Calculated properties

4H-silicon carbide (P63mc), Mo replacing Si, 4H, Si(k) site, q = +2, defect concentration 1×10²⁰ cm⁻³, free-carrier scattering neglected, directionally averaged by r²SCAN + T-matrix and Boltzmann transport (remark: this method missed its lab check on dopants that give free carriers; the defect's scattering is probably a little low) -> κ_L at 200 K 268 W m-1 K-1, κ_L at 400 K 124 W m-1 K-1, κ_L at 600 K 86.2 W m-1 K-1